Computed values

crystal; symmetry; theory; energy relative to the Pca21 phase [meV/atom]
HfO2; P42/nmc; PBEsol; 25.02